Compound  Space group  Case  Functional  Remark  Result
InLa<sub>8</sub>Mg<sub>2</sub>(1 1 0) surface  C2/m  10.4 Å film  DFT-LDA  doubtful: it includes the strain energy of another functional's geometry  surface formation energy 0.96 J/m^2
Al<sub>4</sub>CuMo  P4/mmm  substitutional Fe on the Cu site, 1 in 4  HISS  doubtful: it relaxed to a cell whose proportions differ from the given one's by over 8%  density of states within about 0.4 eV of the Fermi energy 0.325 states/eV per atom; spin polarisation near the Fermi level -13.55 %; total magnetization of the cell 7.266 μ_B; largest atomic spin magnetic moment 2.935 μ_B
L12 Au<sub>3</sub>Pt  -  -  MACE-MPA-0 (machine-learned potential)  -  Debye temperature from elastic constants 169.5 K
Pt<sub>2</sub>WSi<sub>3</sub>  Pmc2<sub>1</sub>  -  DFT (PBEsol)  -  density of states within about 0.4 eV of the Fermi energy 0.210 states/eV per atom